When a N-on-O substitution adjacent to a Nb-on-Hf substitution in baddeleyite-type hafnia (in its lowest form at each charge) is calculated with DFT-HSE06 (remark: the pair may not be bound; the supercell may bias an open shell's anisotropy; not checked against measurements), the P_min (q = -2, EF at VBM), lowest principal value of the elastic dipole tensor Pij (P > 0 for expansion) is 1.9 eV, the intermediate principal double-force moment of the defect (elastic dipole, positive = expansive), charge -2, Fermi level at the top of the valence band is 2.7 eV and the maximum eigenvalue of the elastic dipole tensor Pij for q = -2 and EF = E_VBM (positive = expansive) is 12.0 eV.

When gaseous Mo(CO)2(PMe3) (name: dicarbonyl(trimethylphosphine)molybdenum) is calculated with binary-encounter-Bethe (BEB) theory on G0W0 levels//ωB97X-D3(BJ) (remark: not checked against measurements), the total electron ionization cross section at 50 eV is 27.2 Å², the total electron ionization cross section at 70 eV is 28.4 Å², the total electron ionization cross section at 100 eV is 27.4 Å², the total electron ionization cross section at 200 eV is 21.6 Å², the total electron ionization cross section at 500 eV is 12.6 Å² and the total electron ionization cross section at 1000 eV is 7.65 Å².

We ran DD-r2SCAN on a Hf-on-Y substitution adjacent to a N-on-O substitution in cubic yttria (in its lowest form at each charge) (remark: not checked against measurements) and found that its trace of the relaxation volume tensor for q = +1, EF at the VBM is -5.1 Å^3 and its charge-state +1 relaxation volume, Fermi level pinned to the conduction band edge is -0.4 Å^3.

We ran PBE0-D3(BJ)/SMD//B3LYP-D4 with 12 explicit outer waters on the binding of H3PO4 to [Ge(HPO4)(OH)4]²⁻ in water to give [Ge(HPO4)(H2PO4)(OH)3(H2O)]²⁻ (ligand, in any protonation state: phosphate) (remark: not checked against measurements, and ωB97M-V/SMD's mean absolute error on binding constants is 2.5 log units) and found that its log K at 25 °C is 4.1.

We ran r2SCAN-D4/SMD//B3LYP-D4 on the HCl-assisted oxidation by H2O2 in water of the Ge-Si bond in a GeH3-SiH3 cluster representing SiGe (3 further explicit waters, etchant at 1 mol/L, its parts already together, one-step oxidation) (remark: this method missed its lab check; the change with temperature is unreliable; another saddle is lower in this method; ωB97M-V's barriers for Ge and SiGe are far above those from measured etch rates) and found that its per-bond log10 TST rate (rate in s⁻¹) for 1 M preassociated etchant at T = 80 °C is -4.5.

When interstitial H near the interface of nitrided SiO2 on Si(110) (9.4 Å into the Si from interface 1, bonded to 2 Si at charge +1, bonded to 1 Si at charge -1) is calculated with DFT-HSE06 (remark: one site in one model; its depth differs with its charge; this method missed its lab check), the ε(+1/-1) − E_VBM, Si is 0.80 eV, the trap level depth Ec − Et for the +1/-1 transition, relative to Ec of silicon is 0.32 eV, the E(+1/-1) − EV, with EV of amorphous SiO2 is 4.27 eV and the thermodynamic transition level (+1/-1), energy below the conduction band minimum of amorphous SiO2 is 3.20 eV.

When an N atom (bonded to 4 Si at 1.75 to 1.93 Å; 2.1 Å from the defect's centre; 4.2 Å into the amorphous Si3N4 from the interface at the N face (000-1) of Al0.25Ga0.75N) at an N vacancy (charge +1; 4.0 Å into the amorphous Si3N4 from the interface at the N face (000-1) of Al0.25Ga0.75N) in a stack of Si3N4/Al0.25Ga0.75N (polar faces) is calculated with DFT-HSE06 (remark: one small model of the interface), the q_N (IAO, ground state) is -1.02 e.

When a Ti-on-Ga substitution in gallium arsenide (charge 0, spin 1/2, about D2d symmetry, nucleus: Ga with 4 As at 2.45 to 2.46 Å, 4.01 Å from the atom with the most spin, mean of 4 alike) is calculated with r2SCAN on HSE06 geometries (remark: the isotropic part lacks core polarization; in a test radical the isotropic part was over 25% off the all-electron value), the ⁶⁹Ga isotropic hyperfine coupling is 1.52 MHz and the anisotropic part (A∥ − a_iso)/2 of the ⁶⁹Ga hyperfine interaction is -0.82 MHz.

When Zn on Al's site next to a vacancy of Al in wurtzite AlN in P63mc (net spin 3 μB at charge +1 and 2 μB at charge 0) is calculated with DFT-r2SCAN (remark: the same atoms are lower as another defect; the spin is unsure; may be a broken-symmetry spin state; such barriers missed their lab check, and real ones can be far lower), the classical hole-capture energy barrier from the crossing of the configuration-coordinate curves, initial charge 0 is 0.06 eV.

When SiHF2-SiH3 + HF2⁻ + NH4⁺ (aqueous Si–Si cleavage, Si cluster model) (3 further explicit waters, etchant at 1 mol/L, its parts already together, associative path) is calculated with PBE0-D3(BJ)/SMD//B3LYP-D4 (remark: this method missed its lab check; in ωB97M-V/SMD it lies below a neighboring minimum, so is no barrier from that side), the G(TS4) − G(separated reactants) at 25 °C (TS4 involving 2 H transfers) is 31.1 kJ/mol.

We ran DFT-r2SCAN on an O vacancy with 2 N in place of 2 O beside it near the interface of amorphous SiO2 on amorphous InGaZnO4 (model 2) (2.3 Å into the amorphous InGaZnO4 from interface 1) (remark: one site in one model; one charge is only metastable; the glass itself may hold the carrier; involves a charge at which two N have bonded as N2 or its anion; the defect moves or rebonds away from this site; includes a wider rearrangement of the stack; an unsure charge correction; its depth differs with its charge; the same calculation in HSE06 missed its lab check) and found that its E(+5/0) − EV, with EV of amorphous InGaZnO4 is 1.65 eV.

We ran transition-state theory on rev-vdW-DF2//r2SCAN+rVV10 on the etch step (*O)SiF3 + Cl2(g) → *OCl + SiClF3(g) (Cl2 breaking the last Si-O back bond; once the site has reacted with 2 HF) on amorphous-phase SiO2, θ(F) = 4.1 nm⁻² (at a site where one Si atom starts bonded to F at 1.56, F at 1.57, F at 1.57, O at 1.60 Å, 1.45 nm² cell) (remark: r2SCAN+rVV10 missed its lab check on barriers; a lower path may exist; one patch of a glass that a learned potential made; one site of one small amorphous model; the surface is metastable, as it has a lower form) and found that its log10 of the rate per vacant site in s⁻¹ for barrier crossing from the gas phase, 1 Torr and 25 °C is -43.2, its log10 of the rate per vacant site in s⁻¹ for barrier crossing from the gas phase, 1 Torr and 250 °C is -23.9, its log10 of the rate per vacant site in s⁻¹ for barrier crossing from the gas phase, 1 Torr and 600 °C is -13.5, its log10 of the rate constant (s⁻¹) from the adsorbed state at 25 °C is -36.0 and its log10 of the rate constant (s⁻¹) from the adsorbed state at 250 °C is -15.8.